Computed values

AM05 run on ScGaInAlN4 (Pm) finished: calculated smallest direct gap = 1.646 eV
r2SCAN run on Ca2WSeO8 (P2/c), uniaxial strain ε = +0.75% along [100] finished: calculated smallest direct gap = 4.384 eV
N12 run on Pb4Sn3Se2Te5 (R3m), (0001)-plane biaxial strain: -2.25% finished: calculated smallest direct gap = 0.373 eV
optB86b-vdW run on Be2SnGePAs3 (P1), at a pressure of 1.5 GPa finished: calculated smallest direct gap = 0.955 eV